Compound, Symmetry, System, Functional, Result
HfWSe₂Te₂, P3m1, on the lattice of VWSe2Te2, DFT-HSE06, calculated band gap 0.00 eV
ScAlSi₂O₇, C2, -, SG4, mean electronic relative permittivity 3.410; long-wavelength refractive index (mean over directions) 1.847
GaAl₂P₃, P3m1, +3% uniaxial strain along [0001], rSCAN, volume 20.9 Å³ per atom
BiTaS₄, I4₁/a, -, DFT-r2SCAN, electron effective mass 0.51 electron masses
Rb₂NaCaF₆, Fm3̄m, at 6 GPa, optB88-vdW, density of states within about 0.2 eV of the Fermi level 1.879 states/eV per atom
ordered Zr₀.₂₅Ti₀.₇₅Se₂, Cm, -, GFN1-xTB (tight binding), volume 19.8 Å³ per atom
CdZnO2, P-4m2, -, DFT-r2SCAN, calculated smallest direct gap 0.370 eV
AgCo2Al3, P4/mmm, -, WC, volume 12.9 Å³ per atom
Ba₃Lu₂Se₆, I4/mmm, -, DFT-PBEsol, formation energy -1.89 eV per atom
Hf2PbSiO8, Cmm2, -, mTASK, calculated band gap 2.64 eV
TiNiSi₄, R3̄m, +0.75% uniaxial strain along [11-20], PET-OMat-S (machine-learned potential), volume 14.9 Å³ per atom
Zr2InC, Cm, -, MACE-MPA-0 (machine-learned potential), volume 18.3 Å³ per atom